{"compound": "monolayer MoSeTe stacked on monolayer PtSeS", "method": "r2SCAN+rVV10", "interface binding energy [meV Å⁻²]": 16.4, "interlayer spacing [Å]": 3.60, "interface dipole (ID) [eV]": -0.278}
{"compound": "4H-SiC channel with an a-Al0.8Mg0.2O0.85N0.37 dielectric", "method": "r2SCAN with hybrid band edges", "remark": "a learned potential made the glass; this method failed a lab check: barrier for electrons", "conduction band offset (Al0.8Mg0.2O0.85N0.37 relative to 4H-SiC) [eV]": 0.547}
{"compound": "R-3c LaAlO3(0001) on Pnma Sr2Ge(100)", "method": "r2SCAN+rVV10 with HSE06 band edges", "valence band offset (LaAlO3 relative to Sr2Ge) [eV]": -4.87, "conduction band offset (LaAlO3 relative to Sr2Ge) [eV]": -0.413}
{"compound": "TiAl3(101) on PtSi(100)", "method": "r2SCAN+rVV10", "ideal work of separation [J/m2]": 3.67, "d_min (film–substrate) [Å]": 2.41, "contact potential difference V_CPD [eV]": -0.618}
{"compound": "TiC on GaP(110)", "method": "r2SCAN with HSE06 band edges", "remark": "this method failed a lab check: a barrier's change between two contacts on one III–V crystal; this method failed a lab check: a barrier's change between two nitrides or other such compounds on Si or Ge", "E_c − E_F at the interface [eV]": 0.918, "E_F − E_v at the interface [eV]": 1.32}
{"compound": "Cu3NbS4(110) with a Pd3Sn(110) overlayer, lattice match 2", "method": "r2SCAN+rVV10 with HSE06 band edges", "remark": "this method failed a lab check: a barrier's change between two metals on one substrate", "E_c − E_F at the interface [eV]": 0.824, "E_F − E_v at the interface [eV]": 1.75}
{"compound": "monolayer ZrSSe stacked on monolayer PtSe2", "method": "r2SCAN+rVV10 with HSE06 band edges", "conduction band offset (ZrSSe relative to PtSe2) [eV]": -0.781}
{"compound": "AlGaN2(100) [wurtzite (11-20)] on MgSc2S4(100)", "method": "r2SCAN+rVV10", "ideal work of separation [J/m2]": 1.02, "d_min (film–substrate) [Å]": 2.03, "dipole-induced potential shift at the interface [eV]": -0.583}